Computed values

With LDA, we obtain for a sheet of MnBiSbTe4 (R3m) (2 layers) (remark: doubtful) an electron affinity (EA) of 4.19 eV.